DFT results

rev-vdW-DF2//r²SCAN+rVV10 run on amorphous SiO2 surface bearing 4.1 OH groups per nm², reaction O-H* + O-SiMe2(NMe2)* → (O)2SiMe2* + HNMe2 (later ligand exchange; following O-H* + SiMe2(NMe2)2 → O-SiMe2(NMe2)* + HNMe2; the grafted Si is bonded to one O of the surface), 1.45 nm² cell (remark: r2SCAN+rVV10 missed its lab check on barriers; a lower path may exist; one patch of a glass that a learned potential made) finished: E_a = 0.80 eV, reverse barrier from the adsorbed products = 0.87 eV
rev-vdW-DF2//r²SCAN+rVV10 run on β-Si3N4(0001) with 6.0 NH2 and 6.0 NH per nm², etch step (*N)2(*NH)SnF + HF(g) + H2O(g) → (*N)2SnF2···*NH2 + H2O(g) (HF adding across the Sn-N back bond (to *NH), with H2O as the proton's relay; Sn in place of the reacting Si atom), 1.50 nm² cell (remark: r2SCAN+rVV10 missed its lab check on barriers; a lower path may exist) finished: activation energy E_a with respect to the adsorbed reactant state = 1.02 eV, ΔE_TS vs. isolated reactants = -0.26 eV, reverse barrier from the adsorbed products = 1.28 eV